DFT results

r2SCAN+rVV10 predicts that one Sc atom on free-standing monolayer 1H-WSe2 with one W vacancy (where it lands from below) has a Bader charge on the Sc atom of 1.63 e, a Hirshfeld spin population of Sc, N↑ − N↓ of 0.07 Bohr magnetons, a total magnetisation of 3 Bohr magnetons and a closest Sc–Se distance of 2.44 Å. r2SCAN (VASP) gives Sc on Au's site at the intrinsic stacking fault on (111) in Au [Fm-3m] a Bader charge of Sc at the site nearest the fault plane of 1.7 e, a d_min(Sc–Au) at the site closest to the fault plane of 2.900 Å, a distance of the Sc atom from its nominal position when occupying the site nearest the fault plane of 0.01 Å, a net atomic charge of Sc from Bader analysis, far from the fault of 1.7 e, a minimum Sc–Au distance far from the fault plane of 2.900 Å and an off-site shift Δr(Sc) at a site remote from the fault of 0.00 Å. r2SCAN meta-GGA gives a substitutional fluorine impurity at the oxygen site in C-type scandium(III) oxide (charge -1, atom: Sc with 5 O at 2.04 to 2.26 Å and 1 F at 2.60 Å, 2.6 Å from the defect) a ground-state Bader charge of Sc of 1.54 e and a Bader charge difference Δq of Sc (defective minus pristine crystal) of -0.53 e. r2SCAN (VASP) gives Sc substituting for Ga at the (111) coherent twin boundary in GaP (gallium(III) phosphide) [F-43m] (rotational twin, charge state 0) a Bader charge of Sc at the site nearest the fault plane of 1.7 e, a d_min(Sc–P) at the site closest to the fault plane of 2.518 Å, a distance of the Sc atom from its nominal position when occupying the site nearest the fault plane of 0.02 Å, a net atomic charge of Sc from Bader analysis, far from the fault of 1.7 e, a minimum Sc–P distance far from the fault plane of 2.515 Å and an off-site shift Δr(Sc) at a site remote from the fault of 0.01 Å.